DFT results

Calculations on hafnium-site zirconium adjacent to hafnium-site yttrium (ZrHf–YHf) in monoclinic HfO2 (charge +1, spin 1, about C1 symmetry, nucleus: Hf with 7 O at 2.06 to 2.18 Å, 2.17 Å from the atom with the most spin) with r2SCAN on HSE06 geometries (remark: the isotropic part lacks core polarization) yield an A_iso(¹⁷⁷Hf) of -8.69 MHz and a ¹⁷⁷Hf dipolar HFC A_dip (A∥ = A_iso + 2A_dip) of -0.27 MHz.